First-principles data

* Fr4CuGaTe4 (space group I222): r2SCAN+rVV10 density 5.91 g/cm³, energy above competing phases 25 meV/atom
* monoclinic O5PbPd2Ti (space group P2_1/c, No. 14): r²SCAN density 7.75 g/cm³, cohesive energy 4.95 eV/atom